Simulation summary

[GGA-PBE] AlCu in #166 (remark: doubtful): Fermi velocity averaged over the Fermi surface = 7.697 10⁵ m/s
[revTPSS] B2 CoFe (remark: doubtful): Fermi velocity averaged over the Fermi surface = 3.911 10⁵ m/s
[GGA-PBEsol] CuZr in Cmcm (remark: doubtful): Fermi velocity averaged over the Fermi surface = 2.447 10⁵ m/s
[r2SCAN+D3(BJ)-ATM] CuGaO₂ in #107, at 4 GPa: Fermi velocity averaged over the Fermi surface = 3.793 10⁵ m/s
[vdW-DF-C09] CsCl-type IrAl: Fermi velocity averaged over the Fermi surface = 4.417 10⁵ m/s
[GGA-PBE] InBi in #129, -1.2% uniaxial strain along [001]: Fermi velocity averaged over the Fermi surface = 6.406 10⁵ m/s, energy relative to the unstrained structure = 0.231 meV atom⁻¹, uniaxial stress (tension positive) = -0.189 GPa
[PW91] Ag₃Pt in #221, +1.5% biaxial strain in the (001) plane: Fermi velocity averaged over the Fermi surface = 8.710 10⁵ m/s, energy relative to the unstrained structure = 1.454 meV atom⁻¹, ⟨σ_∥⟩ (tension positive) = 1.101 GPa
[GGA-PBEsol] Au₂NiAg in #216: Fermi velocity averaged over the Fermi surface = 5.941 10⁵ m/s
[TPSS] hexagonal close-packed Ir, at 10 GPa (remark: doubtful): Fermi velocity averaged over the Fermi surface = 5.448 10⁵ m/s
[r²SCAN] L12 TiPt₃ in #221: Fermi velocity averaged over the Fermi surface = 2.925 10⁵ m/s
[LDA] NiCu in Pm-3m: Fermi velocity averaged over the Fermi surface = 2.237 10⁵ m/s, max. atomic spin moment m_s = 0.106 μB, ΔE relative to the CuPt-type structure = 81.87 meV atom⁻¹
[GGA-PBEsol] AuCu3-type ThSn₃ in #221 (remark: doubtful): Fermi velocity averaged over the Fermi surface = 5.476 10⁵ m/s